First-principles data

| Compound | Symmetry | System | Functional | Remark | Result |
|---|---|---|---|---|---|
| α-BeO | - | Au atom occupying a Be lattice site | HSE06 | - | nearest-neighbour Au–O distance, charge state -1 2.06 Å; off-center distance of the Au dopant, charge state -1 0.10 Å; nearest-neighbour Au–Be distance, charge state -3 2.19 Å; off-center distance of the Au dopant, charge state -3 0.14 Å |
| orthorhombic MoO3 | - | Au atom occupying a Mo lattice site | r2SCAN+rVV10 | - | nearest-neighbour Au–O distance, charge state +1 1.92 Å; off-center distance of the Au dopant, charge state +1 0.51 Å; nearest-neighbour Au–O distance, charge state 0 1.93 Å; off-center distance of the Au dopant, charge state 0 0.47 Å; nearest-neighbour Au–O distance, charge state -1 1.92 Å; off-center distance of the Au dopant, charge state -1 0.31 Å |
| tetragonal Zn2SnO4 | No. 91 | Au at an interstitial site | DD-RSH-CAM | this charge state isn't settled | nearest-neighbour Au–O distance, charge state +1 1.92 Å |